DFT results

Ga₃Al₂P₄As (#160); PET-MAD-S 1.6 (machine-learned potential); enthalpy of formation: -0.59 eV per atom
RuPt₂AgCu₄ (#166); SevenNet-0 (machine-learned potential); enthalpy of formation: 0.07 eV per atom
Sn₅Pb₄Si (#8); GGA-PBEsol; enthalpy of formation: 0.21 eV per atom
CoAg₃Cu₄ (#25); PET-OMat-S (machine-learned potential); enthalpy of formation: 0.20 eV per atom
Ba₂Ga₂O₅ (#74); r²SCAN; enthalpy of formation: -2.50 eV per atom
CoPdGe₂Si₂ (#166); r²SCAN; enthalpy of formation: -0.14 eV per atom
Ni₂Te (#194); r²SCAN; enthalpy of formation: 0.09 eV per atom
V₂CrTi (#123); RPA@r2SCAN; enthalpy of formation: 0.08 eV per atom
TaTi3Al8 (Cm); rMS-RPBEl (remark: doubtful: it includes the strain energy of another functional's geometry); enthalpy of formation: -0.38 eV per atom
TaAu₂ (#191); MACE-MPA-0 (machine-learned potential); enthalpy of formation: -0.02 eV per atom
RbAuF₄ (#123); GGA-PBEsol; enthalpy of formation: -1.55 eV per atom
MnNi3Co (I4mm); r²SCAN; enthalpy of formation: -0.05 eV per atom
NbMo₃Se₃Te₅ (#156); PET-OMat-S (machine-learned potential) (remark: doubtful: it includes the strain energy of another functional's geometry); enthalpy of formation: -0.43 eV per atom
AlInSi₂O₆ (#149); MACE-MPA-0+D3(BJ) (machine-learned potential); enthalpy of formation: -2.10 eV per atom
Ni3AuIn2 (P6/mmm); GGA-PBEsol; enthalpy of formation: -0.05 eV per atom
AlGa₂N₂P (#44); HSE (remark: doubtful: it includes the strain energy of another functional's geometry); enthalpy of formation: -0.58 eV per atom
SrNbAsO₂ (#123); RPA@r2SCAN; enthalpy of formation: -1.92 eV per atom
YGe (#194), input structure: wurtzite (B4); SCAN (remark: doubtful: it includes the strain energy of another functional's geometry); enthalpy of formation: -0.39 eV per atom
Sn₈Ge₃Si₅ (#6); SG4 (remark: doubtful: it includes the strain energy of another functional's geometry); enthalpy of formation: 0.12 eV per atom
BaLa2O4 (Fd-3m); r²SCAN; enthalpy of formation: -3.48 eV per atom
Bi₂SiN₂O₂ (#164); LDA; enthalpy of formation: -0.47 eV per atom
CaSiN₂ (#129); SCAN (remark: doubtful: it includes the strain energy of another functional's geometry); enthalpy of formation: -1.15 eV per atom
Hg2Sn2STe3 (Pmmm); LDA (remark: doubtful: it includes the strain energy of another functional's geometry); enthalpy of formation: -0.24 eV per atom
MoP₂ (#12); RPA@r2SCAN; enthalpy of formation: -0.51 eV per atom